At the HSE03 level, Ti2HfCN2 in P-3m1 shows a C33 of 523.3 GPa, a C44 of 210.9 GPa and a polycrystalline Poisson's ratio ν (Hill average) of 0.213.
According to r2SCAN+D4, the (101̄0) facet of MgZn₂F₆ in P3̄1m (4.4 Å film) has a calculated E_g (direct) of 5.321 eV.
At the DFT (LDA) level, a neutral Sn-on-S antisite (site 1 of 8) in ZrTi2SnS8 in P3m1 (36-atom cell) shows a net spin magnetisation per cell of 0.000 μ_B and a maximum atom-resolved spin moment of 0.000 μ_B.
At the DFT (r2SCAN) level, Sc₄GaC₂Bi in P6̄m2 shows an a of 3.389 angstrom and a c lattice constant of 14.49 angstrom.
At the r2SCAN+SOC level, the (100) facet of BaAgSi in Immm (8.9 Å film) (remark: doubtful) shows an average DOS within approximately ±0.2 eV of the Fermi level of 0.664 states/eV per atom.
According to DFT-PBEsol, MgTa₄Rh₅ in P4/mmm (remark: without LO-TO splitting) has an ω_max(Γ) of 293 cm^-1.
According to PET-OMAD-S (machine-learned potential), K2SbBr5 in C2 has a heat of formation of -1.3 eV/atom.
According to DFT (LDA), substitutional selenium on the sulfur site in a sheet of ZrS₂ (3.12% Se) has an electron affinity (EA) of 5.4 eV.